CH2CHCHCH2 adspecies on the Al termination of Ni2Al3(10-11); r²SCAN+rVV10//rev-vdW-DF2 (remark: the same calculation in rev-vdW-DF2 missed its lab check on binding energies); harmonic Gibbs free energy of adsorption at 10 Pa and 200 °C: -1.42 eV; harmonic Gibbs free energy of adsorption at 10 Pa and 300 °C: -1.13 eV; harmonic Gibbs free energy of adsorption at 10 Pa and 400 °C: -0.85 eV
CH2CCH2(ads) on HfN(100) with Hf/N termination; r²SCAN+rVV10//rev-vdW-DF2 (remark: the same calculation in rev-vdW-DF2 missed its lab check on binding energies); harmonic Gibbs free energy of adsorption at 10 Pa and 200 °C: -1.22 eV; harmonic Gibbs free energy of adsorption at 10 Pa and 300 °C: -0.96 eV; harmonic Gibbs free energy of adsorption at 10 Pa and 400 °C: -0.70 eV
aluminum amidinate Al(iPr-amd)Cl2 on the CoAl (110) surface terminated by aluminum and cobalt, iPr-amd: N,N'-diisopropylacetamidinate; r²SCAN+rVV10//rev-vdW-DF2 (remark: the same calculation in rev-vdW-DF2 missed its lab check on binding energies; the program warned about an electronic state; the slab's lower magnetic state isn't used); harmonic Gibbs free energy of adsorption at 10 Pa and 300 °C: -0.05 eV; harmonic Gibbs free energy of adsorption at 10 Pa and 400 °C: 0.28 eV
Sc(Me-amd)Cp2 adsorbed on Sc/Si-terminated ScSi(010) (axes c < a < b), Me-amd: N,N'-dimethylacetamidinate; r²SCAN+rVV10//rev-vdW-DF2 (remark: the same calculation in rev-vdW-DF2 missed its lab check on binding energies; an adsorbate's ring lies on the surface, and has nearly left its metal; some starts fell apart, so it may be short-lived); harmonic Gibbs free energy of adsorption at 10 Pa and 200 °C: -0.94 eV; harmonic Gibbs free energy of adsorption at 10 Pa and 300 °C: -0.57 eV; harmonic Gibbs free energy of adsorption at 10 Pa and 400 °C: -0.21 eV
AlCpCl2 adsorbed on Al/Cu-terminated η2-CuAl(001) (axes b < c < a); rev-vdW-DF2 (remark: this method missed its lab check on binding energies); harmonic Gibbs free energy of adsorption at 10 Pa and 200 °C: -0.93 eV; harmonic Gibbs free energy of adsorption at 10 Pa and 300 °C: -0.66 eV; harmonic Gibbs free energy of adsorption at 10 Pa and 400 °C: -0.39 eV
N2H4 adsorbed on Ir(100); RPBE//rev-vdW-DF2 (remark: the same calculation in rev-vdW-DF2 missed its lab check on binding energies); harmonic Gibbs free energy of adsorption at 10 Pa and 200 °C: 0.30 eV; harmonic Gibbs free energy of adsorption at 10 Pa and 300 °C: 0.56 eV; harmonic Gibbs free energy of adsorption at 10 Pa and 400 °C: 0.82 eV
N2* on Rh(100); r²SCAN+rVV10//rev-vdW-DF2 (remark: the same calculation in rev-vdW-DF2 missed its lab check on binding energies); harmonic Gibbs free energy of adsorption at 10 Pa and 200 °C: 0.26 eV; harmonic Gibbs free energy of adsorption at 10 Pa and 300 °C: 0.51 eV; harmonic Gibbs free energy of adsorption at 10 Pa and 400 °C: 0.76 eV
cyclo[CH2CH2CH2CHCH] adsorbed on Pt(111); rev-vdW-DF2 (remark: this method missed its lab check on binding energies); harmonic Gibbs free energy of adsorption at 10 Pa and 200 °C: -0.32 eV; harmonic Gibbs free energy of adsorption at 10 Pa and 300 °C: -0.04 eV; harmonic Gibbs free energy of adsorption at 10 Pa and 400 °C: 0.24 eV
Al(CH3CH(CH2)CH3)Cl2 adsorbed on Al-terminated NiAl(100); rev-vdW-DF2 (remark: this method missed its lab check on binding energies); harmonic Gibbs free energy of adsorption at 10 Pa and 200 °C: -1.30 eV; harmonic Gibbs free energy of adsorption at 10 Pa and 300 °C: -1.02 eV; harmonic Gibbs free energy of adsorption at 10 Pa and 400 °C: -0.74 eV
CH3C(CH2)NCH2 on (010)-oriented NiSi with a mixed Ni/Si terminating layer (crystal axes chosen so that b < a < c); RPBE//rev-vdW-DF2 (remark: the same calculation in rev-vdW-DF2 missed its lab check on binding energies); harmonic Gibbs free energy of adsorption at 10 Pa and 200 °C: -0.63 eV; harmonic Gibbs free energy of adsorption at 10 Pa and 300 °C: -0.33 eV; harmonic Gibbs free energy of adsorption at 10 Pa and 400 °C: -0.02 eV
CH3F adsorbed on a Si-terminated ZrSi2(021) slab (axes c < a < b); r²SCAN+rVV10//rev-vdW-DF2 (remark: the same calculation in rev-vdW-DF2 missed its lab check on binding energies); harmonic Gibbs free energy of adsorption at 10 Pa and 200 °C: 0.70 eV; harmonic Gibbs free energy of adsorption at 10 Pa and 300 °C: 0.90 eV; harmonic Gibbs free energy of adsorption at 10 Pa and 400 °C: 1.11 eV
cyclo[CH2CH2CH2CH2CH2]* on Si-terminated Mo5Si3(110); optB88-vdW//rev-vdW-DF2 (remark: the same calculation in rev-vdW-DF2 missed its lab check on binding energies); harmonic Gibbs free energy of adsorption at 10 Pa and 200 °C: 0.59 eV; harmonic Gibbs free energy of adsorption at 10 Pa and 300 °C: 0.82 eV; harmonic Gibbs free energy of adsorption at 10 Pa and 400 °C: 1.04 eV
SiH2F2 adsorbed on Si/Ti-terminated Ti5Si3(0001); r²SCAN+rVV10//rev-vdW-DF2 (remark: the same calculation in rev-vdW-DF2 missed its lab check on binding energies; run without spin, with rev-vdW-DF2's change with spin added; the program warned about an electronic state); harmonic Gibbs free energy of adsorption at 10 Pa and 200 °C: -1.26 eV; harmonic Gibbs free energy of adsorption at 10 Pa and 300 °C: -0.99 eV; harmonic Gibbs free energy of adsorption at 10 Pa and 400 °C: -0.72 eV
HfF4 adsorbed on Si-terminated HfSi(210) (axes b < c < a); rev-vdW-DF2 (remark: this method missed its lab check on binding energies); harmonic Gibbs free energy of adsorption at 10 Pa and 200 °C: -0.91 eV; harmonic Gibbs free energy of adsorption at 10 Pa and 300 °C: -0.64 eV; harmonic Gibbs free energy of adsorption at 10 Pa and 400 °C: -0.38 eV
Al(C2H5)3 adsorbed on Al/Ru-terminated RuAl(110); rev-vdW-DF2 (remark: this method missed its lab check on binding energies); harmonic Gibbs free energy of adsorption at 10 Pa and 200 °C: -0.89 eV; harmonic Gibbs free energy of adsorption at 10 Pa and 300 °C: -0.57 eV; harmonic Gibbs free energy of adsorption at 10 Pa and 400 °C: -0.26 eV
CH3CH(CH3)NC(CH3)NC(CH3)CH3 adsorbed on Al/Cu-terminated θ-CuAl2(101); optB88-vdW//rev-vdW-DF2 (remark: the same calculation in rev-vdW-DF2 missed its lab check on binding energies); harmonic Gibbs free energy of adsorption at 10 Pa and 200 °C: -0.76 eV; harmonic Gibbs free energy of adsorption at 10 Pa and 300 °C: -0.42 eV; harmonic Gibbs free energy of adsorption at 10 Pa and 400 °C: -0.10 eV